| crystal | theory | calculated direct band gap [eV] |
|---|---|---|
| K2NiF4-type Sr₂TiO₄ | GW (G0W0 from PBE) | 4.014 |